Calculated properties

When the neutral N vacancy (next to 4 Nb and 2 Ta) in TaNb3N4 [No. 187] (24-atom cell) is calculated with DFT (PBEsol), the average outward breathing displacement of the defect's nearest neighbours is 0.015 Å and the maximum displacement of a host atom from its unrelaxed position is 0.016 Å. When the neutral F vacancy (site 1 of 3) in MgZn3F8 [No. 71] (36-atom cell) is calculated with r2SCAN meta-GGA, the average outward breathing displacement of the defect's nearest neighbours is -0.073 Å and the maximum displacement of a host atom from its unrelaxed position is 0.187 Å. We ran r²SCAN+D3(BJ) on a neutral In-on-Se antisite defect (site 2 of 2) in 3R-indium(II) selenide (28-atom cell) and found that its average outward breathing displacement of the defect's nearest neighbours is -0.201 Å and its maximum displacement of a host atom from its unrelaxed position is 0.202 Å. We ran DFT (PBEsol) on a neutral Mg-on-La antisite defect in MgLaGa [No. 157] (27-atom cell) and found that its average outward breathing displacement of the defect's nearest neighbours is -0.036 Å and its maximum displacement of a host atom from its unrelaxed position is 0.086 Å. We ran DFT (PBEsol) on the neutral Co vacancy (next to 12 Co) in IrCo3 [No. 187] (36-atom cell) and found that its average outward breathing displacement of the defect's nearest neighbours is -0.009 Å and its maximum displacement of a host atom from its unrelaxed position is 0.043 Å. When the neutral Ge vacancy (site 1 of 2) in Ge2SiN4 [No. 9] (28-atom cell) is calculated with DFT (PBEsol), the average outward breathing displacement of the defect's nearest neighbours is -0.018 Å and the maximum displacement of a host atom from its unrelaxed position is 0.102 Å. When the neutral Ni vacancy in delta-Al3Ni2 (30-atom cell) is calculated with DFT (PBEsol), the average outward breathing displacement of the defect's nearest neighbours is -0.004 Å and the maximum displacement of a host atom from its unrelaxed position is 0.081 Å. When the neutral Sn vacancy in SnSi3 [No. 5] (32-atom cell) is calculated with r2SCAN meta-GGA, the average outward breathing displacement of the defect's nearest neighbours is -0.727 Å and the maximum displacement of a host atom from its unrelaxed position is 1.875 Å. When the neutral P vacancy in In3P2Sb [No. 119] (30-atom cell) is calculated with DFT (PBEsol), the average outward breathing displacement of the defect's nearest neighbours is -0.342 Å and the maximum displacement of a host atom from its unrelaxed position is 0.718 Å. When a neutral Rh-on-Na antisite defect in O3-NaRhO2 (under -3% of biaxial strain in the (0001) plane, 28-atom cell) is calculated with DFT (PBEsol), the average outward breathing displacement of the defect's nearest neighbours is -0.043 Å and the maximum displacement of a host atom from its unrelaxed position is 0.076 Å. We ran DFT (PBEsol) on the neutral In vacancy (site 3 of 3) in ScInN2 [No. 25] (24-atom cell) and found that its average outward breathing displacement of the defect's nearest neighbours is 0.136 Å and its maximum displacement of a host atom from its unrelaxed position is 0.169 Å. We ran DFT (PBEsol) on the neutral Pt vacancy in L10 CoPt (32-atom cell) and found that its average outward breathing displacement of the defect's nearest neighbours is -0.057 Å and its maximum displacement of a host atom from its unrelaxed position is 0.060 Å. When the neutral Sn vacancy (site 3 of 4) in ZrSnC2 [No. 156] (48-atom cell) is calculated with DFT (PBE), the average outward breathing displacement of the defect's nearest neighbours is 1.531 Å and the maximum displacement of a host atom from its unrelaxed position is 2.007 Å. When a neutral P-on-Sb antisite defect in InGaPSb [No. 25] (32-atom cell) is calculated with r2SCAN meta-GGA, the average outward breathing displacement of the defect's nearest neighbours is -0.196 Å and the maximum displacement of a host atom from its unrelaxed position is 0.200 Å. When the neutral Ni vacancy in half-Heusler LuNiSb [No. 216] (24-atom cell) is calculated with r2SCAN meta-GGA, the average outward breathing displacement of the defect's nearest neighbours is -0.035 Å and the maximum displacement of a host atom from its unrelaxed position is 0.129 Å. When a neutral Al-on-Cu antisite defect in theta-Al2Cu (24-atom cell) is calculated with DFT (PBE), the average outward breathing displacement of the defect's nearest neighbours is 0.065 Å and the maximum displacement of a host atom from its unrelaxed position is 0.092 Å.